Calculated properties

the gas-phase dissociation CaBr2⁺ → CaBr + Br⁺ by ωB97M-V//ωB97X-D3(BJ) (remark: not checked against measurements) -> energy change on dissociation at 0 K 6.92 eV
clean (101) face of anatase-phase TiO2, etch step Br2(g) → Br (on 1 O) + Br (on 1 Ti) (Br2 breaking its Br-Br bond), simulation box with 1.16 nm² in-plane area by r2SCAN+rVV10 (remark: not checked against measurements; a lower path may exist) -> forward barrier from the adsorbed state 1.10 eV, TS energy relative to isolated reactants 0.59 eV, backward activation energy E_a,b 0.36 eV, overall activation barrier ΔE‡ (largest uphill difference between any state and a subsequent one) 1.10 eV
S⁻ + RhS⁺ ion-pair channel of gas-phase RhS2 under electron impact by ωB97M-V//ωB97X-D3(BJ) (remark: not checked against measurements; unsure, as CCSD(T) disagrees; a ground state's spin is unsure; a species has a lower, rearranged form) -> thermodynamic threshold (T = 0 K) 9.02 eV
monoclinic HfO2 (P21/c), W on Hf's site, in its lowest form at each charge by DFT (r2SCAN) (remark: the supercell may bias an open shell's anisotropy; not checked against measurements) -> lowest eigenvalue of the elastic dipole tensor in charge state +1, with the Fermi level at the VBM (positive for lattice expansion) -9.6 eV, intermediate principal component of the defect elastic dipole in charge state +1, Fermi energy at the valence-band maximum, positive for a defect that expands the host -4.4 eV, highest elastic dipole principal value for the defect with charge +1, Fermi level at the top of the valence band (expansion positive) -3.1 eV
reaction Ni(PF3)4(g) + SiH3N(CH3)2(g) → NiSi(s) + 4 PF3(g) + CH3NCH2(g) + 2 H2(g) by rev-vdW-DF2 (remark: this method missed its lab check, putting depositions too far uphill) -> electronic energy of reaction 2.18 eV, Δ_rG at 200 °C, p_i = 1 bar for every gas -1.69 eV, Δ_rG at 300 °C, p_i = 1 bar for every gas -2.39 eV, Δ_rG at 400 °C, p_i = 1 bar for every gas -3.08 eV
otherwise H-passivated (110) surface of Si, band of the bend of SiH bonded to three Si (4 modes per cell) at the reacting site before the step Si2H5* → SiH* + SiH4(g) (at two bonded surface atoms (Si-Si2H5 and Si-H)), computational cell 1.3 nm² in area by r2SCAN+rVV10 -> intensity-weighted harmonic frequency ΣI_iω_i/ΣI_i 627 cm-1, harmonic frequency with H replaced by D 468 cm-1
the reaction CHCN* → CH* + CN* on Al-terminated RuAl(100) by rev-vdW-DF2 -> breaking C–C bond length in the transition state 2.12 Å, ν_imag of the transition state (magnitude, slab frozen) 268 cm-1, total net Bader charge of the adsorbed species in the TS geometry -2.99 e, ΔZPE‡ (forward) -0.10 eV
gas-phase DEA channel W(CF3)Cl5 + e⁻ → WCl5 + CF3⁻ by B2GP-PLYP-D3(BJ)//ωB97X-D3(BJ) (remark: not checked against measurements) -> thermodynamic threshold (T = 0 K) -0.62 eV